DFT results

According to LDA, polar orthorhombic (Pca21) Hf0.5Zr0.5O2 with Y on 3.12% of the cation sites, Sc on 3.12% of the cation sites and compensating vacancies on 1.56% of the O sites (stress-free, one quasi-random Hf15Zr15YScO63 cell, uniform polarization reversal through the tetragonal structure) (remark: not checked against measurements) has a polarization switching barrier of 41.1 meV per formula unit, an energy of the switched state relative to the initial state, with the dopant sites unchanged of 9.0 meV per formula unit and a ferroelectric polarization P$_s$ along c, half of the total reversal 2P_s of 52.2 μC cm⁻². At the r²SCAN level, Hf$_{0.5}$Zr$_{0.5}$O$_2$:(Lu,Ta) in the polar Pca2₁ phase, on 6.25% and 6.25% of cation sites respectively (fully relaxed, one Hf$_{14}$Zr$_{14}$Lu$_2$Ta$_2$O$_{64}$ SQS, uniform switching through the tetragonal P4_2/nmc structure) (remark: not checked against measurements) shows a polarization switching barrier of 57.0 meV per formula unit, an energy of the switched state relative to the initial state, with the dopant sites unchanged of -3.2 meV per formula unit and a ferroelectric polarization P$_s$ along c, half of the total reversal 2P_s of 51.7 μC cm⁻². According to r²SCAN, polar orthorhombic (Pca21) ZrO2 with Al on 12.5% of the cation sites and Ta on 12.5% of the cation sites (stress-free, one quasi-random Zr24Al4Ta4O64 cell, uniform polarization reversal with the polar and spacer layers swapping roles) (remark: not checked against measurements) has a polarization switching barrier of 9.2 meV per formula unit, an energy of the switched state relative to the initial state, with the dopant sites unchanged of 1.6 meV per formula unit and a ferroelectric polarization P$_s$ along c, half of the total reversal 2P_s of 32.1 μC cm⁻². According to r²SCAN, wurtzite AlN with Ga on 50% of the cation sites (stress-free, one quasi-random Al24Ga24N48 cell, lowest unconstrained path found for polarization reversal in 48 formula units) (remark: not checked against measurements) has a polarization switching barrier of 102.1 meV per formula unit. At the r²SCAN+rVV10 level, the polar Pca2₁ phase of HfO$_2$ with 6.25 cat.% Mn and compensating vacancies on 3.12% of O sites (zero stress, single Hf$_{30}$Mn$_2$O$_{62}$ SQS, homogeneous polarization switching via Pbcm, O ions crossing the cation planes) (remark: not checked against measurements) shows a polarization switching barrier of 151.7 meV per formula unit, an energy of the switched state relative to the initial state, with the dopant sites unchanged of 0.1 meV per formula unit and a ferroelectric polarization P$_s$ along c, half of the total reversal 2P_s of 64.9 μC cm⁻². At the HSE06 on r²SCAN+rVV10 geometries level, the polar Pca2₁ phase of ZrO$_2$ with 6.25 cat.% Sn (zero stress, single Zr$_{30}$Sn$_2$O$_{64}$ SQS, lowest-energy unconstrained switching path found, 32 f.u. reversed) (remark: not checked against measurements; the saddle is unconfirmed) shows a polarization switching barrier of 31.3 meV per formula unit. According to r²SCAN, wurtzite AlN co-doped with Mg (16.7% of cation sites) and Ti (16.7% of cation sites) (no applied stress, one quasirandom Al$_{32}$Mg$_8$Ti$_8$N$_{48}$ supercell, single-domain homogeneous reversal by way of the h-BN-type structure) (remark: not checked against measurements) has a polarization switching barrier of 100.5 meV per formula unit, an energy of the switched state relative to the initial state, with the dopant sites unchanged of -1.1 meV per formula unit and a ferroelectric polarization P$_s$ along c, half of the total reversal 2P_s of 124.5 μC cm⁻². According to r²SCAN, wurtzite Al0.67Sc0.33N with Ga on 16.7% of the cation sites ((0001) film at -2% biaxial strain, one quasi-random Al24Sc16Ga8N48 cell, uniform polarization reversal through the layered hexagonal structure) (remark: not checked against measurements) has a polarization switching barrier of 418.0 meV per formula unit and an energy of the switched state relative to the initial state, with the dopant sites unchanged of 1.4 meV per formula unit.